AlHfIrMg [F-43m] / DFT-r2SCAN / elastic stiffness constant C11: 205 GPa / elastic stiffness constant C12: 134 GPa / elastic stiffness constant C44: 115 GPa
HfCo4Al3 [P4/mmm] / DFT-r2SCAN / elastic stiffness constant C11: 329 GPa / elastic stiffness constant C12: 61.3 GPa / elastic stiffness constant C13: 100 GPa / elastic stiffness constant C33: 324 GPa / elastic stiffness constant C44: 123 GPa / elastic stiffness constant C66: 85.5 GPa
C₂ReTb₂ [Pnma] / DFT-r2SCAN / Tb 5d PDOS per atom integrated over occupied states: 2.0 / Re 5d PDOS per atom integrated over occupied states: 5.7 / DOS-weighted average of E − E_F over occupied Re 5d states: -3.28 eV / C 2p PDOS per atom integrated over occupied states: 3.2 / DOS-weighted average of E − E_F over occupied C 2p states: -3.41 eV
In₂Pd₆Sr₃ [Im-3m] / DFT-r2SCAN / magnitude of C_Q(Pd): 148 MHz / max. NQR freq. (Pd): 41.1 MHz / electric field gradient V_zz at In: 18.1 ×10²¹ V/m² / asymmetry parameter η of the In EFG tensor: 0.00 / magnitude of C_Q(In): 338 MHz / max. NQR freq. (In): 56.3 MHz